GeSiO4 [P321] / GGA-PBE / formation energy -2.19 eV per atom
In2SeS [P-3m1] / PBE+D3(BJ) / bulk modulus B 28 GPa
tetragonal Cd2 Cs1 K1 N4 Y2 [I-42m, tetragonal] / GGA-PBEsol (remark: doubtful: the gap is so narrow that the bands may be inverted) / electron effective mass 0.24 m_e
Cs2SiCl5F [I4mm] / GGA-PBEsol / electron effective mass 0.66 m_e
rhombohedral Al2 N1 P1(11-20) slab [R3m, rhombohedral], 8.6 Å film / rSCAN / VBM depth below vacuum 5.23 eV
hexagonal tantalum monophosphide(11-20) slab [P-6m2, hexagonal], 6.6 Å film / SCAN (remark: doubtful: it includes the strain energy of another functional's geometry) / surface energy 2.70 J/m²
wurtzite AlN [P63mc], (10-10) surface, 10.8 Å film / RPBE (remark: doubtful: it includes the strain energy of another functional's geometry) / surface energy 2.03 J/m²
tetragonal Nb2 O6 Pb1 Sr1(100) slab [I-42m, tetragonal], 8.6 Å film / r²SCAN / E_vac − E_F 3.27 eV
RhCo [R-3m], (10-11) surface, 9.0 Å film / GGA-PBEsol / surface energy 2.53 J/m²
hexagonal N2 Nb1 Ti1 [P-6m2, hexagonal], neutral Vac(Ti) defect, 36-atom cell / GGA-PBE / N(E) within ~0.4 eV of E_F 0.370 states/eV per atom
tetragonal ordered CuBr0.5Cl0.5 [P-4m2, tetragonal] / PET-OMAD-S+D3(BJ) (machine-learned potential) / elastic Debye temperature θ_D 170.4 K
Hf2ZrS6, sheet / GGA-PBEsol / nearest-neighbor distance averaged over all atoms 2.528 angstrom / height difference Δz between the highest and lowest atoms 2.899 angstrom / lattice constant a 3.606 angstrom / lattice parameter b 18.73 angstrom / average bond length from S to its 3 closest atoms 2.534 angstrom
cubic Os1 Zr1(110) slab [Pm-3m, cubic], 11.6 Å film / r²SCAN / N(E) within ~0.2 eV of E_F 0.613 states/eV per atom
triclinic Al1 As6 In5 [P1, triclinic], neutral Vac(As) defect (site 3 of 6), 36-atom cell, from the pure elements / GGA-PBEsol / energy of formation 2.93 eV
orthorhombic Cd1 O4 Si1 Zn1 [I212121, orthorhombic], N(O) defect (site 2 of 2), 1 in 16 / GGA-PBEsol / lattice constant a 6.696 angstrom / lattice parameter b 7.114 angstrom / c-axis length 7.405 angstrom / mean distance between the dopant and the closest atom 1.742 angstrom / per-atom volume change ΔV/V_0 0.821 %
Ir2Co3 [Immm] / GGA-PBE / lattice constant a 2.647 angstrom / lattice parameter b 3.649 angstrom / c-axis length 12.93 angstrom / ρ_calc 14.92 g/cm3 / nearest-neighbor distance averaged over all atoms 2.471 angstrom / separation of the closest pair of atoms 2.386 angstrom